DFT results

Crystal & Space group & Case & Theory & Remark & Formation enthalpy [eV/atom] & measured \\
\hline
Pb2CdSnSe4 & R3m & - & HSE06 hybrid DFT & - & -0.55 & - \\
TaPt$_2$S$_3$Se$_3$ & Cm & - & HSE06+D3(BJ) & doubtful: it includes the strain energy of another functional's geometry & -0.59 & - \\
Hf$_3$ZrTi$_2$Ni$_2$ & I4mm & - & r2SCAN meta-GGA & - & -0.18 & - \\
ZrVSb & I4/mmm & - & OFR2 & doubtful: it includes the strain energy of another functional's geometry & -0.50 & - \\
Ta$_5$WC$_6$ & C2/m & - & r2SCAN+SOC & doubtful: it includes the strain energy of another functional's geometry & -0.57 & - \\
Sc4TaPN4 & No. 71 & - & r2SCAN meta-GGA & - & -1.76 & - \\
Pd3AuBi2Sb6 & R-3 & - & HSE06 hybrid DFT & doubtful: it includes the strain energy of another functional's geometry & -0.31 & - \\
Zn$_4$Al & R$\bar{3}$m & - & HSE06 hybrid DFT & doubtful: it includes the strain energy of another functional's geometry & 0.04 & - \\
Cd$_3$Hg$_2$S$_2$Se$_3$ & R3m & - & r2SCAN+SOC & doubtful: it includes the strain energy of another functional's geometry & -0.57 & - \\
orthorhombic germanium monosulfide & - & - & MS2 & doubtful: it includes the strain energy of another functional's geometry & -0.27 & formation enthalpy = -69 kJ/mol (298 K) \\
Fe$_2$Co$_3$PdPt & Cm & - & PET-OMat-S (machine-learned potential) & - & -0.02 & - \\
CdSnO$_3$ (cadmium metastannate) & P2$_1$/m & - & r2SCAN meta-GGA & - & -1.54 & - \\
Ti$_3$Si$_2$ & P4/mbm & - & DFT (PBEsol) & - & -0.83 & - \\
SnHgSe$_2$ & R3m & nanosheet, 1-layer & SevenNet-0+D3(BJ) (machine-learned potential) & - & -0.11 & - \\
TaMoTe$_4$ & Pmn2$_1$ & - & MACE-MPA-0 (machine-learned potential) & doubtful: it includes the strain energy of another functional's geometry & -0.34 & - \\
CeRh$_2$Ge$_2$ & I4/mmm & - & SevenNet-0 (machine-learned potential) & - & -0.88 & - \\
Ni3InBi & P-6m2 & - & PET-OMat-S (machine-learned potential) & - & 0.07 & - \\
HgZn4Te5 & Imm2 & - & DFT-LDA & doubtful: it includes the strain energy of another functional's geometry & -0.21 & - \\
TlAgMnSnBr$_6$ & R3 & - & HSE06 hybrid DFT & - & -0.93 & - \\
HfCu$_4$Zn$_4$ & I4/mmm & - & r2SCAN meta-GGA & - & -0.07 & - \\
Co$_6$GaAl$_5$ & Cmmm & - & r2SCAN meta-GGA & - & -0.48 & - \\
Co6Cu & C2/m & - & DFT (PBEsol) & - & 0.06 & - \\
Ta$_3$W & R$\bar{3}$m & - & HSE06 hybrid DFT & doubtful: it includes the strain energy of another functional's geometry & -0.02 & - \\
Mn$_4$Co$_3$Ni & P4/mmm & - & r2SCAN meta-GGA & - & -0.20 & - \\